Calculated properties

Sc4Sb3Te (space group Cmmm); r²SCAN; average volume per atom 25.5 Å³ per atom
Ce4S5O3 (space group P-43m); GGA-PBEsol; average volume per atom 19.2 Å³ per atom
AgBaO2 (space group No. 65); MACE-MPA-0 (machine-learned potential); average volume per atom 17.6 Å³ per atom
Ga4Au4PdNi3Pt4 (space group No. 107); GGA-PBEsol; average volume per atom 14.3 Å³ per atom
Mo6C5 (space group C2/m); GGA-PBEsol; average volume per atom 11.0 Å³ per atom
Ir3Ru3Zr2HfSc3 (space group No. 44); GGA-PBEsol; average volume per atom 16.5 Å³ per atom
Rh2Ir (space group No. 141); GGA-PBEsol; average volume per atom 13.7 Å³ per atom
CuCo2VZr2 (space group No. 12); r²SCAN; average volume per atom 14.5 Å³ per atom